Calculated properties

## thermal ALD of W on W(110) from WH2Cp2, then H2O2, doses: 10 Pa for 2 s then 100 Pa for 10 s, with 5 s purges
a mean-field microkinetic model on rev-vdW-DF2 (worse than guessing on published processes) results
remark: this model missed its lab check; the precursor already loosens a ligand as it lands; the model has no sink for the precursor's carbon, so any that stays limits growth; saturation is unsure, as dense layers rebuild the surface; self-limited growth
net per-cycle W growth at 300 °C: 1.8 atoms/nm²
net per-cycle W growth at 400 °C: 1.8 atoms/nm²

## thermal ALD cycle W(CO)6 → purge → SiH2Cl2 → purge for WSi2 on Si-terminated WSi2(112) of the tetragonal phase, doses: 10 Pa for 2 s then 100 Pa for 10 s, with 5 s purges
a mean-field microkinetic model on rev-vdW-DF2 (worse than guessing on published processes) results
remark: this model missed its lab check; growth from the precursor alone may be false; the model has no sink for the precursor's carbon, so any that stays limits growth; unlimited, CVD-like growth from an endless supply of gas, off the film's composition; not yet steady
net per-cycle W growth at 400 °C: 14 atoms/nm²